At the r²SCAN level, MgCuAu2 (Fm-3m) shows a ratio of absorption cross-section to particle volume for a small sphere suspended in water at wavelengths of 400 to 700 nm of 21 μm²/μm³ and a ratio of absorption cross-section to particle volume for a small sphere suspended in water at wavelengths of 700 to 1350 nm of 1.2 μm²/μm³.
According to r²SCAN+rVV10, Cs2RbBi (P63/mmc) has a volume per atom of 53.9 Å³/atom.